Calculated properties

Q: What does TPSS give for a freestanding sheet of InSe (-0.75% equibiaxial in-plane strain)?
A: The valence band maximum below the vacuum level is 6.07 eV.